First-principles data

compound, theory, remark, thermochemical threshold energy at 0 K [eV]
dissociative ionization of gaseous In(SiH3)2 by electron impact to give In(SiH3) + SiH3⁺ + 2 e⁻, ωB97M-V//ωB97X-D3(BJ), not checked against measurements, 9.27